DFT results

Formula & System & Functional & Remark & log10 of the site-normalized net reaction rate in s⁻¹ at 150 °C, with competing channels neglected & log10 of the site-normalized net reaction rate in s⁻¹ at 250 °C, with competing channels neglected & log10 of the site-normalized net reaction rate in s⁻¹ at 350 °C, with competing channels neglected & log10 of the site-normalized net reaction rate in s⁻¹ at 450 °C, with competing channels neglected \\
\hline
aminated monoclinic HfO2(001), with 3.8 bridging NH2 and 3.8 bridging OH per nm² & reaction C4H9S* + H* → BuSH at a full inhibitor layer of butanethiol (bound by BuSH + NH2* → C4H9S* + NH3; 3.8 per nm²), 1.06 nm² cell & transition-state theory on rev-vdW-DF2//r2SCAN+rVV10 & r2SCAN+rVV10 missed its lab check on layers' densities and losses; a lower path may exist; the slab has a lower form & 2.5 & 5.3 & 6.7 & 7.7 \\